DFT results

1. alpha-germanium monotelluride (No. 160), Agᵢ: HSE06 minimum Ag–Te interatomic distance in charge state +1 2.79 Å, minimum Ag–Ge interatomic distance in charge state -1 2.51 Å